We ran DFT-PBEsol on Co2HfSiGe in No. 123 (2/2 superlattice) and found that its volume is 13.5 Å³ per atom.